{"compound": "2H-AlN", "system": "Liᵢ, charge +1", "method": "HSE06 hybrid DFT", "on-site force constant of Li along the softest direction [eV/Å²]": 7.2, "intermediate principal value of the onsite force-constant tensor Φ_ii of the lithium atom [eV/Å²]": 10.7, "largest eigenvalue of the on-site force-constant matrix of Li [eV/Å²]": 10.7}